Simulation summary

[PBE0-D3(BJ)//ωB97X-D3(BJ)] gas-phase dissociative electron attachment e⁻ + Si(OMe)3(OiPr) → Si(OMe)2(OiPr) + OCH3⁻ (remark: not checked against measurements): 0 K thermochemical threshold energy = 3.65 eV
[r²SCAN on HSE06 geometries] monoclinic HfO2 (space group P21/c), Ni on Hf's site, charge +1, spin 1/2, about C1 symmetry, nucleus: O with 1 Ni at 1.95 Å and 2 Hf at 2.37 to 2.40 Å, with the most spin (remark: a lower, rearranged state exists; the ground state is unsure; in a test radical the isotropic part was over 25% off the all-electron value): isotropic ¹⁷O hyperfine constant A_iso = -104 MHz, axial component of the ¹⁷O hyperfine tensor, (A∥ − A_iso)/2 = -120 MHz
[r²SCAN+rVV10] native oxide of molybdenum, modeled as amorphous MoO₃ with 4.1 OH per nm², tetrakis(dimethylamido)hafnium adsorbed on a full inhibitor layer of (dimethylamino)trimethylsilane (bound by SiMe3(NMe2) + H* → SiC3H9* + C2H7N; 2.7 per nm²), 1.46 nm² of surface per supercell (remark: one patch of a glass that a learned potential made): closest N···H contact, N of the molecule to H of an inhibitor = 2.40 Å, h(Hf) of the precursor above the uppermost heavy atom of the unperturbed layer = 2.0 Å, net Bader charge of the adsorbed molecule = 0.03 e
[harmonic transition-state theory on r²SCAN+rVV10//rev-vdW-DF2] dissociation of adsorbed CHCCHCCH into adsorbed CHCCHCC and H on the Al/Ir-terminated IrAl(110) surface (remark: the same calculation in rev-vdW-DF2 missed its lab check on barriers; a much lower path may exist): log10 kf(200 °C) in s⁻¹ = 0.9, log10 kf(300 °C) in s⁻¹ = 3.2, log10 kf(400 °C) in s⁻¹ = 4.8, log10 of the reverse reaction rate per site in s⁻¹ at unit coverages and 300 °C = 1.3
[HSE06-D3(BJ)//r²SCAN+rVV10] amorphous Si₃N₄ surface with 4.3 NH₂ nm⁻² and 4.3 NH nm⁻², reaction Ru(chd)(CO)3 → RuC9H8O3(NH2)* (in which the surface's Si-N bond parts, with what it took from the surface in brackets; Ru(chd)(CO)3 = tricarbonyl(1,3-cyclohexadiene)ruthenium) at a full inhibitor layer of acetylacetone (enol) (bound by Hacac + NH2* → C5H7O2* + NH3; 3.4 per nm²), 1.16 nm² of surface per supercell (remark: not checked against measurements; from a constrained structure, not a true saddle; its edge-sharing tetrahedra may be unusually reactive; one patch of a glass that a learned potential made; the slab has a lower form): ΔE‡ relative to the separated reactants = 4.04 eV, energy barrier with respect to the adsorbed state = 4.66 eV, change in transition-state energy on inhibition, inhibited minus uninhibited, most favourable site on each surface = 3.23 eV
[rev-vdW-DF2] NO overlayer on TiN(100) with both N and Ti exposed, slab area 1.07 × 10⁻¹⁴ cm² per cell (remark: not checked against measurements; a forced packing, past saturation): E_ads per adsorbate at 17.7 nm⁻² (average, negative = bound) = -1.15 eV
[ωB97M-V/SMD//B3LYP-D4] third transition state in the aqueous cleavage of the Si-O bond of Si(OH)3-OTi(OH)3 (a cluster model of a silicate of Ti) by H3PO4, 3 further explicit waters, etchant at 1 mol/L, associative path; at this point: Si-O breaks and H transfer: Si-O WBO (bond to leaving group) = 0.21, IAO-derived charge of the silicon center = 1.91 e, IAO-derived partial atomic charge on the O being displaced = -0.78 e
[r²SCAN+rVV10] m-ZrO₂ (space group P21/c) with substitutional Gd at 6.25% and Si at 3.12% of cation sites plus charge-compensating vacancies at 1.56% of O sites, stress-free, Zr₂₉Gd₂SiO₆₃ SQS supercell, one configuration: density (ρ) = 5.830 g/cm3, ω_eff of the polar phonons = 340 cm-1
[r²SCAN+rVV10] Bi single atom on pristine 1H-phase WS₂ monolayer, free-standing, transition-state structure for through-plane migration across the sheet: vertical distance from the sheet midplane = 1.10 Å, Bi Bader charge = 0.77 e, atomic moment of bismuth by Hirshfeld analysis = 0.16 μ_B, total spin moment M_tot = 1 μ_B, nearest-neighbor Bi–S distance = 2.42 Å, nearest-neighbor Bi–W distance = 2.64 Å
[ωB97M-V//ωB97X-D3(BJ)] gaseous MoCpCl(CO)2⁻, anion of: dicarbonylchloro(cyclopentadienyl)molybdenum: spin multiplicity of the ground state = 2
[DFT (PBEsol)] fcc iridium (space group Fm-3m, #225), substitutional rhodium (remark: this method missed its lab check): ΔEf at a hydrostatic volume change ΔV/V0 = -1.5% = -22 meV, ΔEf at a hydrostatic volume change ΔV/V0 = +1.5% = 19 meV, change in defect formation energy at -2% biaxial strain in the (111) plane = -56 meV, change in defect formation energy at +2% biaxial strain in the (111) plane = 29 meV, formation energy relative to the unstrained crystal at -1% strain under [100] uniaxial stress = -7 meV, formation energy relative to the unstrained crystal at +1% strain under [100] uniaxial stress = 5 meV
[r2SCAN meta-GGA] cubic carbon (space group Fd-3m, #227), nickel at an interstitial site: closest nickel–carbon distance, charge state +1 = 1.65 Å, closest nickel–carbon distance, charge state 0 = 1.71 Å
[r2SCAN meta-GGA] anosovite-type tantalum(V) nitride, arsenic at an interstitial site: Bader charge of the As atom in charge state +3 = 1.40 e, Bader charge of the As atom in charge state +1 = 0.61 e, Bader charge of the As atom in charge state -1 = -0.21 e
[scalar-relativistic r²SCAN] scandium–arsenic neutral-atom pair in isolation, lowest-energy state found, classical scattering from the repulsive branch, as a function of c.m. collision energy (remark: not checked against measurements): diffusion cross section at 100 eV = 3.85 Å², diffusion cross section at 300 eV = 2.30 Å², diffusion cross section at 1000 eV = 1.14 Å², diffusion cross section at 3000 eV = 0.567 Å²
[transition-state theory on HSE06-D3(BJ)//r²SCAN+rVV10 with a ωB97M-V cluster correction] Si(111) surface covered with adsorbed chlorine, reaction SiCl2(g) + Cl* → SiCl3* (insertion in a surface bond) at a surface Si atom, slab model with a 1.15 nm² lateral cell (remark: not checked against measurements): log₁₀ of the rate of crossing the barrier from the gas, per free site, in s⁻¹, at p = 1 Torr and T = 400 °C = -5.8, log₁₀ of the rate of crossing the barrier from the gas, per free site, in s⁻¹, at p = 1 Torr and T = 600 °C = -4.2, log₁₀ of the rate of crossing the barrier from the gas, per free site, in s⁻¹, at p = 1 Torr and T = 800 °C = -3.2, log₁₀ of the rate of crossing the barrier from the gas, per free site, in s⁻¹, at p = 1 Torr and T = 1000 °C = -2.5, log10 of the surface reaction rate constant in s⁻¹, starting from the adsorbed state, at 400 °C = 2.5, log10 of the surface reaction rate constant in s⁻¹, starting from the adsorbed state, at 600 °C = 4.4
[r²SCAN+rVV10] charge-compensated Gd-doped tetragonal Hf₀.₅Zr₀.₅O₂ (P42/nmc) with Gd on 6.25% of cation sites and vacancies on 1.56% of O sites, Hf₁₅Zr₁₅Gd₂O₆₃ SQS supercell, one configuration, matched to the polar phase's (001) plane at 0% biaxial strain, own lowest-energy orientation: average volume per cation = 33.95 Å³, mean biaxial stress (tension positive) = 0.9 GPa
[transition-state theory on rev-vdW-DF2//r²SCAN+rVV10] clean Mo(110) surface, MoO2Cl2 adsorbed on a full inhibitor layer of benzaldehyde (bound by benzaldehyde → C7H5O* + ½ H2; 2.0 per nm²), 1.54 nm² surface unit cell, gas-phase pressure of 10 Pa (remark: not checked against measurements; with estimated vibrations): log10 θ_mol,eq (fractional, non-reactive) at 400 °C = 0.0
[r2SCAN meta-GGA] an O vacancy in a stack of amorphous Al2O3 between TiN(001) electrodes with 5.2 more O per nm², 5.9 Å from the electrode's outer plane at interface 1, in the amorphous Al2O3, at a site bonded to 3 Al, 8.6×10¹³ per cm² (remark: one site in one model): charge state adopted at the electrode's Fermi energy = 2 e, change in the electrode's Bader electron count caused by the defect = 0.66, closest Al-Al approach across the vacancy = 4.17 Å
[BEEF-vdW on rescaled rev-vdW-DF2 geometries] Al/Ru-terminated (110) face of RuAl with one oxygen atom substituted at a top-layer aluminum site, O displaced from the lattice site after relaxation (remark: the same calculation in rev-vdW-DF2 missed its lab check on pure metals; metastable, as the impurity lies lower away from the site): substitution energy ΔE_sub (O reservoir: H₂O gas minus H₂, Al reservoir: solid Al) = 2.53 eV, E_seg (vs. equivalent site 4.2 Å deep, negative when this site is preferred) = -2.22 eV
[r2SCAN meta-GGA] amorphous In-Ga-Zn oxide (In:Ga:Zn = 1:2:1), O atom (bonded to 1 In and 2 Ga; 3.63 Å from the defect) at an O vacancy (charge +2; the missing O was bonded to 1 In, 1 Ga and 1 Zn; nearest metals Zn at 2.1 Å, Ga at 2.7 Å, In at 2.9 Å, Zn at 3.4 Å and Ga at 3.5 Å) (remark: such values missed their lab check; a learned potential made the glass; includes a lasting rearrangement of the glass): ¹⁷O quadrupole coupling C_Q (eQV_zz/h) = 5.72 MHz, quadrupole asymmetry parameter η = 0.61
[transition-state theory on optB88-vdW//r²SCAN+rVV10] Cu(100), with half a layer of Cl in fourfold hollows (c(2×2)), (dimethylamino)trimethylsilane adsorbed, 1.01 nm² surface unit cell, gas-phase pressure of 10 Pa (remark: not checked against measurements): log10 θ_mol,eq (fractional, non-reactive) at 250 °C = -6.2
[r2SCAN meta-GGA] P21/c monoclinic phase of Hf₀.₅Zr₀.₅O₂ with Ga dopants on 12.5% of cation sites and Nb co-dopants on 12.5%, stress-free, Hf₁₂Zr₁₂Ga₄Nb₄O₆₄ SQS supercell, one configuration (remark: not checked against measurements): shortest pseudocubic lattice parameter = 5.086 Å, middle pseudocubic lattice parameter = 5.107 Å, longest pseudocubic lattice parameter = 5.330 Å
[DD-r²SCAN] alpha-quartz silica, magnesium-tin pair (Mg_Si–Sn_Si), total magnetic moment 2 μB for q = +2 and 1 μB for q = +1, metastable configuration at q = +1 (remark: it has rearranged away from the named sites; the same atoms are lower as another defect; such values missed their lab check): vertical photoluminescence energy for electron capture at charge +2 = 6.64 eV, vertical defect-to-conduction-band transition energy, initial charge +1 = 10.06 eV, Eem for hole capture at q = +1 (vertical, if radiative) = 0.52 eV, vertical photoionisation energy for hole release from charge state +2 = 3.94 eV
[rev-vdW-DF2] Cu_3 cluster supported on bare rutile TiO₂(110), adsorbed without reacting with the surface (remark: the same calculation in r2SCAN+rVV10 missed its lab check; depends on the slab's thickness): energy of the heaped or upright form less the flat-lying form = -0.10 eV
[LAK] aluminum on hafnium's site in a stack of monoclinic HfO₂(010) sandwiched between TiN(001) electrodes with 3.7 more oxygen atoms per nm², distance to the outermost electrode plane 3.3 Å, interface 1, in HfO₂ (monoclinic), coordination 6 O, sheet density 9.4×10¹³ cm⁻² (remark: one site in one model): change in the electrode's Bader electron count caused by the defect = -0.39, QTAIM atomic charge of Al = 2.60 e
[r²SCAN+rVV10//rev-vdW-DF2] reaction Cu(acac)2* → Cu(acac)* + acac* on Al-terminated θ-CuAl2(001) precovered with 5.5 CH3 per nm², 1.83 nm² cell, acac: acetylacetonate (remark: the same calculation in rev-vdW-DF2 missed its lab check on clean surfaces' barriers; a bond is so stretched that an adsorbate may be little more than its pieces; the layer rearranges into a higher form than its reference, and a lower one may exist; the saddle has no imaginary mode on a rigid slab; the surface itself rearranges): activation barrier relative to the adsorbed reactant = 0.48 eV
[r²SCAN-D4/SMD//B3LYP-D4] acid hydrolysis of the Si–N bond in the silicon nitride cluster model Si(OH)₃-NH₂ by H₃O⁺ in aqueous solution, 3 additional explicit water molecules, 1 M etchant, associative mechanism (remark: this method missed its lab check; in ωB97M-V/SMD it lies below a neighboring minimum, so is no barrier from that side): free energy of the hydrogen-transfer transition state TS2 with respect to the isolated reactants at 25 °C = -14.8 kJ mol⁻¹
[LAK with a full core hole on r²SCAN geometries] amorphous 5:1:6 indium-gallium-zinc oxide, O atom (neighbours Zn at 1.90 Å (which has 4 O), In at 2.10 Å (6 O), In at 2.16 Å (6 O)), pristine, quenched model 2, 1 eV broadening, energies calibrated against the measured ZnO peak (remark: not checked against measurements; a learned potential made the glass): absolute height of the 1st of 2 peaks in the oxygen K-edge absorption spectrum = 1.13 Mb, O K-edge XAS intensity at the top of peak 2 of 2 (as a cross section) = 0.77 Mb
[B3LYP-D4/C-PCM] first transition state in the aqueous cleavage of the In-O bond of In(OH)2(H2O)-OZn(OH)(H2O)2 (a cluster model of an oxide of In, Ga, Zn or Sn, such as IGZO or ITO) by HF with H3O⁺, 3 further explicit waters, etchant at 1 mol/L, its parts already together, a path on which the metal first binds the new group; at this point: In-F forms: In–O distance to the leaving group = 2.176 Å, magnitude of the imaginary wavenumber = 93 cm-1, incipient In–F bond length = 2.786 Å, bond angle between the attacking and departing groups = 82 deg
[HSE06 on r²SCAN geometries] amorphous In-Ga-Zn oxide (In:Ga:Zn = 2:3:1), O atom (bonded to 3 In and 1 Zn; 2.51 Å from the defect) at an O vacancy holding two H (charge +2; as one H on metal and a hydroxyl; the missing O was bonded to 2 In, 1 Ga and 1 Zn; nearest metals Ga at 1.8 Å, In at 2.2 Å, Zn at 2.5 Å, In at 2.5 Å and In at 3.6 Å) (remark: such values missed their lab check; a learned potential made the glass): ¹⁷O quadrupole coupling C_Q (eQV_zz/h) = 3.14 MHz
[TASK] Si dangling bond (backed by three Si) near the interface of SiO2 on Si(001) under 1.5% biaxial tension, in the silicon, 0.9 Å away from interface 2 (remark: one site in one model; the same calculation in HSE06 failed its lab check): 0/-1 trap level above the silicon valence band edge = 0.70 eV
[RPBE//r²SCAN+rVV10] otherwise clean 2×1 Si₀.₂₅Ge₀.₇₅(001), reaction H* + H* → H2(g) (recombinative desorption) at the two atoms of one dimer (Si-H and Si-H), slab model with a 2.51 nm² lateral cell (remark: r2SCAN+rVV10 missed its lab check on barriers; one random arrangement of the alloy): forward activation energy = 2.27 eV, backward barrier from the adsorbed products = 0.70 eV